Calculated properties

AgPbCdO4 (space group Imma) by HSE06 => calculated minimum direct band gap 0.82 eV
Li2PtH4 (space group I4/mmm) by HSE06 => calculated minimum direct band gap 3.30 eV, calculated SOC-corrected band gap 2.82 eV, calculated minimum direct band gap with spin-orbit coupling 3.06 eV
C13H16N4O7 (space group P-1) by HSE06 => calculated minimum direct band gap 4.32 eV, calculated SOC-corrected band gap 4.28 eV
Sr2YMn2GaO7 (space group Ima2) by HSE06 => calculated minimum direct band gap 2.28 eV
Rb3Mg2I2Br5 (space group I4/mmm) by HSE06 => calculated minimum direct band gap 4.16 eV, calculated SOC-corrected band gap 3.84 eV, calculated minimum direct band gap with spin-orbit coupling 3.84 eV
ScTiIrO6 (space group P-31c) by r2SCAN => calculated minimum direct band gap 0.09 eV, calculated SOC-corrected band gap 0.00 eV
C3H7NO2S (space group P21/c) by HSE06 => calculated minimum direct band gap 5.58 eV, calculated SOC-corrected band gap 5.52 eV
In6TeO12 (space group R-3) by HSE06 => calculated minimum direct band gap 2.87 eV, calculated SOC-corrected band gap 2.87 eV, calculated minimum direct band gap with spin-orbit coupling 2.87 eV